Computed values

## SiOCH(CH3)2 adsorbed on Si-terminated C54-TiSi2(111)
rev-vdW-DF2 results
minimum Si-Si bond length between adsorbate and surface: 2.37 Å
minimum adsorbate–surface Si–Ti distance: 2.60 Å
C-C bond length of the adsorbed species: 1.52 Å
r(C–O) within the adsorbate: 1.45 Å
r(O–Si) within the adsorbate: 1.65 Å

## SiH3 adsorption on Si(100)-2×1 with a single H on each atom of every dimer, coverage 0.85 per nm², intact
r2SCAN+rVV10 results
remark: a bond of the surface opens
minimum Si_ads–Si_surf bond length: 2.35 Å
maximum change in Si–H bond length upon adsorption: 0.009 Å

## SiF2CH3 on Si-terminated hexagonal MoSi2(10-11)
rev-vdW-DF2 results
remark: some starts fell apart, so it may be short-lived
minimum Si-Si bond length between adsorbate and surface: 2.38 Å
r(C–H) within the adsorbate: 1.10 Å
r(C–Si) within the adsorbate: 1.85 Å
r(Si–F) within the adsorbate: 1.61 Å

## SiHI2 adsorbed on the Si-terminated CoSi2(111) surface pre-covered by 6.3 I nm⁻², 1.12 nm² cell
rev-vdW-DF2 results
minimum Si-Si bond length between adsorbate and surface: 2.46 Å
r_max(I–Si), adsorbate-internal bonds: 2.55 Å
r(Si–H) within the adsorbate: 1.49 Å

## SiH/HfSi(210) (Si termination, lattice parameters b < c < a)
rev-vdW-DF2 results
minimum Si-Si bond length between adsorbate and surface: 2.41 Å
minimum adsorbate–surface Si–Hf distance: 2.73 Å
minimum adsorbate–surface H–Hf distance: 2.06 Å
r(Si–H) within the adsorbate: 1.59 Å

## SiFCH3* on Ni/Si-terminated NiSi(111)
rev-vdW-DF2 results
minimum Si-Si bond length between adsorbate and surface: 2.37 Å
r(C–H) within the adsorbate: 1.10 Å
r(C–Si) within the adsorbate: 1.87 Å
r(Si–F) within the adsorbate: 1.63 Å

## SiOCH3 on Si-terminated TaSi2(10-12)
rev-vdW-DF2 results
minimum Si-Si bond length between adsorbate and surface: 2.41 Å
minimum adsorbate–surface Si–Ta distance: 2.65 Å
r(C–H) within the adsorbate: 1.10 Å
r(C–O) within the adsorbate: 1.43 Å
r(O–Si) within the adsorbate: 1.65 Å

## SiH/TiSi(210) (Si termination, lattice parameters b < c < a)
rev-vdW-DF2 results
minimum Si-Si bond length between adsorbate and surface: 2.46 Å
minimum adsorbate–surface Si–Ti distance: 2.57 Å
minimum adsorbate–surface H–Ti distance: 1.98 Å
r(Si–H) within the adsorbate: 1.57 Å

## SiF2I adsorbed on Si-terminated NiSi2(111)
rev-vdW-DF2 results
minimum Si-Si bond length between adsorbate and surface: 2.34 Å
r(F–Si) within the adsorbate: 1.60 Å
r(Si–I) within the adsorbate: 2.47 Å

## SiClI3 adsorbed on Si-terminated Mo3Si(110)
rev-vdW-DF2 results
remark: some starts fell apart, so it may be short-lived
minimum Si-Si bond length between adsorbate and surface: 2.49 Å
minimum adsorbate–surface I–Mo distance: 2.85 Å
r(Cl–Si) within the adsorbate: 2.11 Å
r_max(Si–I), adsorbate-internal bonds: 2.76 Å

## atomic Si adsorbed on Co/Si-terminated CoSi(100) precovered with 16.2 Si per nm², 1.17 nm² cell
rev-vdW-DF2 results
remark: the surface itself rearranges; the layer rearranges into a lower form than its reference; the layer is metastable
minimum Si-Si bond length between adsorbate and surface: 2.41 Å

## SiH2F adsorbed on Si-terminated NbSi2(10-12)
rev-vdW-DF2 results
minimum Si-Si bond length between adsorbate and surface: 2.33 Å
minimum adsorbate–surface Si–Nb distance: 2.80 Å
minimum adsorbate–surface H–Nb distance: 2.00 Å
r(F–Si) within the adsorbate: 1.62 Å
r_max(Si–H), adsorbate-internal bonds: 1.59 Å

## SiBrN(CH3)2 adsorbed on Si-terminated ZrSi2(021) (axes c < a < b)
rev-vdW-DF2 results
minimum Si-Si bond length between adsorbate and surface: 2.39 Å
minimum adsorbate–surface Si–Zr distance: 3.30 Å
r(C–N) within the adsorbate: 1.46 Å
r(N–Si) within the adsorbate: 1.72 Å
r(Si–Br) within the adsorbate: 2.33 Å

## atomic Si adsorbed on Si-terminated tetragonal WSi2(112)
rev-vdW-DF2 results
minimum Si-Si bond length between adsorbate and surface: 2.51 Å
minimum adsorbate–surface Si–W distance: 2.93 Å

## SiH2 adsorbate on a Sc/Si-terminated ScSi(010) slab (bulk axes c < a < b)
rev-vdW-DF2 results
remark: the program warned about an electronic state
minimum Si-Si bond length between adsorbate and surface: 2.37 Å
minimum adsorbate–surface Si–Sc distance: 2.96 Å
minimum adsorbate–surface H–Sc distance: 2.08 Å
r_max(Si–H), adsorbate-internal bonds: 1.85 Å